Calculated properties

- Na2VO8P2 (space group P21/c): r²SCAN+U depth of the opposite-spin VBM below the overall VBM 0.13 eV, opposite-spin CBM relative to the overall CBM 0.02 eV
- Ni2CaSiP (space group I4mm): DFT-r2SCAN VLT (10 nm film) 48 %, spectral width of the indefinite-permittivity range 0.00 eV, average interband ε₂ between 800 and 2500 nm 26
- Fe2SnBr8 (space group C2/m): r²SCAN+U+rVV10 shifted to the HSE06 gap zero-frequency electronic refractive index 2.15, high-frequency dielectric constant 4.60, refractive index at 589 nm 2.60, birefringence in the long-wavelength limit 0.275, birefringence at 589 nm 0.872, photon energy at which the direct absorption coefficient reaches 1 μm⁻¹ 1.91 eV
- InBa2SbP (space group P21/m): r²SCAN+rVV10 elastic constant C46 4.1 GPa
- Ti3IrAl2N (space group Fd-3m), 193Ir Mössbauer spectrum: DFT-r2SCAN δ(Ir) relative to metallic Ir 1.23 mm/s
- Zn6VMg (space group P4/mmm): DFT-r2SCAN E_form -0.05 eV per atom
- InTbSr2S5 (space group Cmc21): DFT-HSE06 (remark: 4f levels left out) computed energy band gap 2.80 eV
- SnPuCsSe3 (space group P21/m): r²SCAN+rVV10 shifted to the HSE06 gap zero-frequency electronic refractive index 2.50, high-frequency dielectric constant 6.26, refractive index at 589 nm 2.76, birefringence in the long-wavelength limit 0.417, birefringence at 589 nm 0.726, photon energy at which the direct absorption coefficient reaches 1 μm⁻¹ 1.81 eV